barium lead aluminum sulfide BaPbAl4S8 (P422)
functional: PET-MAD-S 1.6 (machine-learned potential)
transverse speed of sound in a polycrystal: 2.554 km/s
elastic Debye temperature: 290.6 K

Y-Sc-Pd-Ga compound YScPd2Ga2 (P-3m1), (11-20) facet, 6.6 Å thick film
functional: r2SCAN
mean distance to the nearest neighbour: 2.657 Å
distance between the film's outermost nuclei: 4.575 Å
shortest distance between two atoms: 2.525 Å

CSScY (R3m), N_C, sublattice concentration 1/13
functional: r2SCAN
lattice constant a: 3.584 Å
lattice constant c: 18.36 Å
mean distance from the doped site to its 6 nearest neighbours: 2.440 Å
change in volume per atom: -0.618 %

MgZn3O4 (C2/m)
functional: HSE06
volume: 12.5 Å³/atom

double perovskite Ba2LiO6Os
functional: PBEsol
density of states within about 0.4 eV of the Fermi level: 0.516 states/eV per atom

manganese monogermanide (P6/mmm), (10-10) facet, 15.9 Å thick film
functional: r2SCAN
surface energy: 1.31 J/m2

CSi6Sn (P3m1)
functional: SCAN
remark: doubtful
density of states within about 0.4 eV of the Fermi level: 0.134 states/eV per atom

strontium nickelate (P63mc)
functional: SOGGA
remark: doubtful: it includes the strain energy of another functional's geometry
formation energy: -1.73 eV/atom